Computed values

With rVV10, we obtain for InSnCrCl6 (space group P3) (+1.5% shear strain between [1-100] and [11-20]) (remark: doubtful) a hole mass (harmonic mean over directions) of 2.607 m_e.
With LDA, we obtain for Pb<sub>2</sub>AuO<sub>2</sub>I (space group R-3m, No. 166) a hole mass (harmonic mean over directions) of 0.895 m_e, a shear modulus (Hill average) of 8.78 GPa, a Young's modulus (Hill average) of 25.15 GPa, an elastic constant C11 of 72.59 GPa and an elastic constant C12 of 50.19 GPa.